| Formula | Symmetry | Functional | Calculated band gap [eV] |
|---|---|---|---|
| Ca2NiZn2 | C2/m | r2SCAN meta-GGA | 0.0 |